Task: estimate the PBEsol result for AgAu3O2 (R-3m).
Answer: atomic volume 17.2 Å^3/atom